Simulation summary

* MnP-type ruthenium arsenide, (101) surface plane, terminated by As over As and 2 Ru: r2SCAN meta-GGA γ_surf 1.3 J m-2
* scheelite-type ScVO4 in I41/a, (112) surface, ending in O over 2 O, from the bulk band edges: r2SCAN meta-GGA ionization potential (IP) 7.9 eV
* barium manganese niobate in P3̄m1, no. 164, (011̄2) surface plane, terminated by a half layer of O over BaNbO: r2SCAN+U O surface-atom displacement along the outward normal, referenced to the slab center 0.37 Å
* SbSe₂ in C2/m, no. 12, Sb vacancy defect (v_Sb): HSE06 hybrid DFT (remark: further charges may be stable) (+/3+) defect level above the top of the valence band 0.15 eV, (+/3+) defect level below the bottom of the conduction band 1.06 eV, (3-/+) defect level above the top of the valence band 0.62 eV, (3-/+) defect level below the bottom of the conduction band 0.59 eV